DFT results

OH⁻ attack on a Ga(OH)<sub>2</sub>(H<sub>2</sub>O)-PH<sub>2</sub> cluster representing GaP with Ga–P bond rupture in aqueous medium, hydrolysis in 1 M etchant with 2 extra explicit solvent waters | PBE0-D3(BJ)/SMD//B3LYP-D4 (remark: this method missed its lab check; includes the metal's uptake of water; the metal may hold too few waters) | relative Gibbs energy of the pre-reactive complex (25 °C, separated reactants as zero) -65.0 kJ/mol | ΔG‡ of the first step (concerted Ga–O formation and Ga–P cleavage) measured from the separated reactants at 25 °C 31.1 kJ/mol | Gibbs energy of the intermediate relative to the separated reactants (with the bond broken and no new group other than water on the metal, 25 °C) 7.1 kJ/mol | Gibbs energy ΔG of transition state 2 (transfer of hydrogen) relative to the infinitely separated reactants at 25 °C 5.5 kJ/mol | relative Gibbs energy of the post-reaction complex (25 °C, separated reactants as zero) -57.2 kJ/mol
cyclo-CCHCHCHCHCH_ads at the Mo(321) surface | optB88-vdW//rev-vdW-DF2 (remark: the same calculation in rev-vdW-DF2 missed its lab check) | E<sub>f</sub> (vs. CH<sub>4</sub>(g), H<sub>2</sub>(g)) 4.64 eV
amorphous ternary oxide containing indium and zinc in a mole ratio of 1 to 1, Zn atom (bonded to 5 O; to 4 O without the defect; 2.64 Å from the defect) at interstitial H (charge +1; as a hydroxyl; nearest metals Zn at 2.5 Å, In at 2.6 Å, In at 2.6 Å, Zn at 2.6 Å and Zn at 2.9 Å) | LAK on r²SCAN geometries (remark: such values missed their lab check; a learned potential made the glass; includes a lasting rearrangement of the glass) | ⁶⁷Zn C_Q 15.0 MHz
clean W(110) surface, N atom (bonded to 3 W of the surface) of reacted NF3 (split into N (on W) and 3 × F (on W)), surface concentration Γ = 0.88 nm⁻² | PBEsol ΔSCF on r²SCAN+rVV10 geometries (remark: its lab check passed, but had no case like this; other products may be lower) | Fermi-referenced N 1s XPS binding energy calibrated to a single measured peak 396.58 eV
bare Cu(111), reaction [CH2O3S]H* + RuO4 → [CH2O3S]ORuO2(OH)* at a full inhibitor layer of methanesulfonic acid (bound by MeSO3H → CH3SO3* + ½ H2; 5.4 per nm²), 1.48 nm² cell | r²SCAN+rVV10 (remark: an unconfirmed saddle; the reference layer relaxed to a lower form) | interatomic distance between the reacting hydrogen and oxygen atoms at the transition state 1.06 Å | interatomic distance between the reacting carbon and oxygen atoms at the transition state 2.20 Å | interatomic distance between the reacting carbon and hydrogen atoms at the transition state 1.59 Å
Si(100)-(2×1), with one F on each dimer atom, etch step F2(g) → F (on a further Si and a further Si) + F (on the site's own Si), with the surface's Si-Si parted (the first reaction of F2 near the Si-Ge back bond of (*Ge)2SiF2; once the site has reacted with 1 F2; Ge in place of three of the site's Si neighbours), 1.18 nm² cell | transition-state theory on r²SCAN+rVV10 (remark: this method missed its lab check on barriers; another bond may react more easily; the saddle may be that of another motion) | log10 r (r in s⁻¹ per free site) from the gas phase at 1 Torr, 25 °C 4.7 | log10 r (r in s⁻¹ per free site) from the gas phase at 1 Torr, 250 °C 4.0 | log10 r (r in s⁻¹ per free site) from the gas phase at 1 Torr, 600 °C 3.8 | log10 of the first-order rate constant in s⁻¹ for reaction of the adsorbed reactant at 25 °C 11.5 | log10 of the first-order rate constant in s⁻¹ for reaction of the adsorbed reactant at 250 °C 11.7
H<sub>2</sub>O_ads → OH_ads + H_ads on silicon-terminated TiSi<sub>2</sub>(111) with the C54 structure | optB88-vdW//rev-vdW-DF2 (remark: the same calculation in rev-vdW-DF2 missed its lab check) | energy barrier for the surface reaction from the adsorbed initial state 0.55 eV | TS energy vs. gas-phase reactant 0.22 eV
reaction CFI<sub>2</sub>(g) → CI<sub>2</sub>(g) + F(g) | B2GP-PLYP-D3(BJ)//ωB97X-D3(BJ) (remark: not checked against measurements) | dissociation energy at 0 K 4.28 eV
surface dissociation step SiF<sub>3</sub>I* + * → SiF<sub>2</sub>I* + F* on Ni/Si-terminated NiSi(111) | harmonic transition-state theory on RPBE//rev-vdW-DF2 (remark: only an estimate, as no saddle converged) | log10 of the reverse reaction rate per site in s⁻¹ at unit coverages and 300 °C -3.5 | log₁₀ of the surface reaction probability per collision from the gas phase at 300 °C -12.7
gas-phase dissociation AlH3(NHMe2) → AlH3 + HNMe2 | ωB97M-V//ωB97X-D3(BJ) (remark: not checked against measurements) | dissociation energy at 0 K 1.34 eV
clean Si<sub>0.5</sub>Ge<sub>0.5</sub>(001)-(2×1) surface, reaction PH3(g) → PH2* + H* (dissociative adsorption) at the two atoms of one dimer (bare Si and bare Si), lateral cell area of 2.46 nm² | r²SCAN+rVV10 (remark: one random arrangement of the alloy) | TS distance between the P and Si atoms that become bonded 2.28 Å | TS distance between the H and Si atoms that become bonded 2.04 Å | transition-state interatomic distance of the P–H bond broken in the reaction 1.57 Å | lower bound on ν‡ (imaginary mode, absolute value) 907 cm⁻¹
gaseous chloromethane (CH3Cl), C atom (bonded to 3 H and Cl), free molecule | r²SCAN+rVV10 | C–H bond length 1.09 Å | C–Cl bond length 1.78 Å